{"compound": "orthorhombic GaAlNAs", "space_group": "No. 25", "method": "DFT (LDA)", "volume [Å³/atom]": 16}
{"compound": "cubic LiCoSc2", "space_group": "No. 225", "system": "at the lattice parameters of LiRhSc2", "method": "DFT (r2SCAN)", "theoretical band gap [eV]": 0.0}
{"compound": "rhombohedral Ge5SiN8", "space_group": "No. 166", "system": "+3% (0001) biaxial strain", "method": "PET-OMat-S+D3(BJ) (machine-learned potential)", "energy relative to the unstrained cell [meV/atom]": 29.63, "mean in-plane stress, positive in tension [GPa]": 15.25}
{"compound": "stannite Cu2ZnGeTe4", "method": "PBE+D3(BJ)", "volume [Å³/atom]": 27}